monoclinic Ba<sub>2</sub>Ag<sub>3</sub>In [Cm] was studied in r2SCAN meta-GGA, where its e-ph coupling constant equals 0.270 and its electron mean free path λ (300 K) equals 5.829 nm.
Within r2SCAN meta-GGA, monoclinic RuIrCuAl<sub>3</sub> [P2/m] is found to have an e-ph coupling constant of 0.305 and an electron mean free path λ (300 K) of 12.06 nm.
Within r2SCAN meta-GGA, MoNb2Al9 [Fmmm] is found to have an e-ph coupling constant of 0.538 and an electron mean free path λ (300 K) of 4.115 nm.
Within DFT (PBEsol), Heusler MgNi2In [Fm-3m] is found to have an e-ph coupling constant of 0.244 and an electron mean free path λ (300 K) of 15.44 nm.
Within r2SCAN meta-GGA, orthorhombic HfTi<sub>2</sub>Si<sub>6</sub> [C222] is found to have an e-ph coupling constant of 0.372 and an electron mean free path λ (300 K) of 8.765 nm.
orthorhombic Ni<sub>2</sub>AuIn<sub>3</sub> [Cmmm] was studied in r2SCAN meta-GGA, where its e-ph coupling constant equals 0.298 and its electron mean free path λ (300 K) equals 10.82 nm.
Within r2SCAN meta-GGA, cubic Ag<sub>7</sub>Cu [Fm-3m] (in the unit cell of Pt<sub>7</sub>Cu) is found to have an e-ph coupling constant of 0.114 and an electron mean free path λ (300 K) of 55.54 nm.
Within r2SCAN meta-GGA, monoclinic LaAuAl [C2/m] is found to have an e-ph coupling constant of 0.362 and an electron mean free path λ (300 K) of 5.736 nm.
Within DFT (PBEsol), cubic TaPt<sub>3</sub> [Pm-3m] (in the unit cell of TaRu<sub>3</sub>) is found to have an e-ph coupling constant of 0.757 and an electron mean free path λ (300 K) of 2.301 nm.
Within r2SCAN meta-GGA, orthorhombic TaW<sub>2</sub>MoAs<sub>4</sub> [Amm2] (in the unit cell of TaW<sub>2</sub>MoP<sub>4</sub>) is found to have an e-ph coupling constant of 0.260 and an electron mean free path λ (300 K) of 9.395 nm.
trigonal Ga<sub>4</sub>N<sub>3</sub>As [P3m1] ((10-10)-plane biaxial strain: +3%, cell clamped out of plane) was studied in r2SCAN meta-GGA, where its e-ph coupling constant equals 0.250 and its electron mean free path λ (300 K) equals 22.16 nm.
cubic VSn [P2<sub>1</sub>3] was studied in DFT (PBEsol), where its e-ph coupling constant equals 0.323 and its electron mean free path λ (300 K) equals 4.222 nm.
Within DFT (PBEsol), trigonal GaAl<sub>2</sub>N<sub>2</sub>P [P3m1] (ε = -2.25% along [11-20], all other strain components zero) is found to have an e-ph coupling constant of 0.325 and an electron mean free path λ (300 K) of 12.17 nm.
Within r2SCAN meta-GGA, orthorhombic Nb<sub>4</sub>TiN<sub>5</sub> [Amm2] is found to have an e-ph coupling constant of 0.250 and an electron mean free path λ (300 K) of 6.418 nm.
Within r2SCAN meta-GGA, monoclinic ordered Ta<sub>0.5</sub>Nb<sub>0.5</sub>W [P2/m] is found to have an e-ph coupling constant of 0.440 and an electron mean free path λ (300 K) of 10.26 nm.
Within r2SCAN meta-GGA, MoIrGe [F-43m] (on the lattice of TiIrGe) is found to have an e-ph coupling constant of 0.604 and an electron mean free path λ (300 K) of 3.258 nm.
PdZn7 [Fm-3m] was studied in r2SCAN meta-GGA, where its e-ph coupling constant equals 0.323 and its electron mean free path λ (300 K) equals 18.65 nm.
In experiments on unstrained Sn (I41/amd), the electron–phonon coupling constant is 0.6 (by McMillan's formula). Within r2SCAN meta-GGA, beta-Sn (under uniaxial strain of +3% in the [110] direction) is found to have an e-ph coupling constant of 0.804 and an electron mean free path λ (300 K) of 8.189 nm.
Within r2SCAN meta-GGA, orthorhombic Ti<sub>4</sub>W<sub>3</sub>Al [Pmmm] is found to have an e-ph coupling constant of 0.909 and an electron mean free path λ (300 K) of 2.528 nm.
Within r2SCAN meta-GGA, HfCu4Au [F-43m] is found to have an e-ph coupling constant of 0.495 and an electron mean free path λ (300 K) of 4.415 nm.
Within r2SCAN meta-GGA, orthorhombic NbZr<sub>3</sub>C<sub>2</sub>N<sub>2</sub> [Cmmm] (in the unit cell of HfZr<sub>3</sub>C<sub>2</sub>N<sub>2</sub>) is found to have an e-ph coupling constant of 0.760 and an electron mean free path λ (300 K) of 4.142 nm.
orthorhombic TaNb<sub>2</sub>Mo<sub>3</sub> [Amm2] was studied in r2SCAN meta-GGA, where its e-ph coupling constant equals 0.345 and its electron mean free path λ (300 K) equals 11.63 nm.
Within r2SCAN meta-GGA, monoclinic VW [P2<sub>1</sub>/m] is found to have an e-ph coupling constant of 0.457 and an electron mean free path λ (300 K) of 7.825 nm.
Within r2SCAN meta-GGA, orthorhombic Sc<sub>4</sub>NS<sub>3</sub> [Cmmm] (in the unit cell of Sc<sub>4</sub>BS<sub>3</sub>) is found to have an e-ph coupling constant of 0.414 and an electron mean free path λ (300 K) of 4.348 nm.